r²SCAN+rVV10 run on Ti2GaC (R-3m) finished: formation energy per atom = -0.86 eV per atom
rVV10 run on As2OS2 (P4/nmm) finished: formation energy per atom = -0.42 eV per atom
PET-OMAD-S+D3(BJ) (machine-learned potential) run on Sn3S2Se4 (P-3m1), (0001) biaxial strain, ε = +1.5% (remark: doubtful: it relaxed to a cell whose proportions differ from the given one's by over 8%; without LO-TO splitting) finished: ω_max(Γ) = 303 cm-1
DFT-HSE06 run on Zr3V3SiAs2 (P-62m) finished: calculated energy band gap = 0.00 eV
DFT-PBEsol run on SrMg2InSn (I4mm), sheared by +3.6% between the [110] and [001] axes (remark: without LO-TO splitting) finished: ω_max(Γ) = 237 cm-1
mBEEF run on VWRhAu (Pmmm) finished: formation energy per atom = -0.12 eV per atom
DFT (LDA) run on MgPt5 (Cmmm) finished: average DOS within approximately ±0.2 eV of the Fermi level = 0.820 states/eV per atom
DFT-PBEsol run on TaPt (Pmma), +2% [001] uniaxial strain, lateral dimensions fixed finished: average DOS within approximately ±0.2 eV of the Fermi level = 0.837 states/eV per atom, Fermi-surface average of v_F = 3.809 10⁵ m/s, strain-induced change in total energy = 8.598 meV per atom, uniaxial stress (tension positive) = 8.351 GPa
LAK run on V2WMo (Fm-3m) finished: average DOS within approximately ±0.2 eV of the Fermi level = 0.882 states/eV per atom, Fermi-surface average of v_F = 5.271 10⁵ m/s
DFT-HSE06 run on CuGaBr4 (C2) finished: atomic volume = 32.6 Å³ per atom
r²SCAN+rVV10 run on Pb5SeTe4 (R3m) finished: atomic volume = 42.5 Å³ per atom
DFT (LDA) run on Ca3PBr3 (Pm-3m), -1.5% uniaxial strain along [001] (remark: doubtful) finished: mean electronic dielectric constant ε_∞ = 5.570, orientationally averaged refractive index in the long-wavelength limit = 2.360
DFT-HSE06 run on CdPdAu6 (I4/mmm), at 6 GPa (remark: without LO-TO splitting) finished: ω_max(Γ) = 170 cm-1
DFT-PBEsol run on IrCo2AlGa2 (I4mm) finished: K_0 = 213 GPa
GFN1-xTB (tight binding) run on CSi3 (P-6m2), (0001) biaxial strain, ε = +2.25% finished: average DOS within approximately ±0.2 eV of the Fermi level = 0.055 states/eV per atom, strain-induced change in total energy = 10.70 meV per atom, mean biaxial stress (tension positive) = 4.689 GPa
DFT-PBEsol run on Pb3Sn2S4Se (R3m), (0001) biaxial strain, ε = -1.6% finished: atomic volume = 25.0 Å³ per atom
DFT-PBEsol run on ordered PbGe0.5Sn0.5 (P3m1), (0001) biaxial strain, ε = -0.8% finished: atomic volume = 34.4 Å³ per atom
DFT-HSE06 run on Ca3PN3 (P4/mmm) finished: softest optical mode frequency at q = 0 (negative if unstable) = -648.5 cm-1
DFT-HSE06 run on BeZnTe2 (Pmn2_1), +2.4% [001] uniaxial strain, lateral dimensions fixed finished: calculated lowest direct band-gap energy E_dir = 2.787 eV
DFT-HSE06 run on PbSe2 (Pa-3), (111) biaxial strain, ε = +2.4% (remark: without LO-TO splitting) finished: ω_max(Γ) = 280 cm-1
r²SCAN+D3(BJ) run on ZrS2 (R-3m) finished: softest optical mode frequency at q = 0 (negative if unstable) = 20.91 cm-1
DFT (LDA) run on ZrV2S4Se2 (P-3m1) (remark: doubtful) finished: atomic volume = 18.0 Å³ per atom
vdW-DF-cx run on Rb2HfCl2I4 (C2/m) finished: calculated energy band gap = 2.21 eV
r²SCAN-L run on Ti2Ge (P-62m) finished: calculated energy band gap = 0.00 eV